First-principles data

## monoclinic HfO₂ in P2₁/c, monoclinic, defect pair of a Si-on-Hf substitution and an In-on-Hf substitution, defect charge -1, C1 point symmetry
r²SCAN results
mean distance from Si to 2 O neighbours (for the defect's Si): 1.647 Å
net spin moment: 0 μB

## ordered Hf₀.₅Zr₀.₅O₂ in Pc, monoclinic, defect pair of a vacant Zr site and a Si-on-Hf substitution, orthorhombic (polar), alternately stacked (001) planes of Hf and Zr, defect charge -4, C1 point symmetry
PBEsol at r2SCAN's lattice results
mean distance from Si to 2 O neighbours (for the defect's Si): 1.619 Å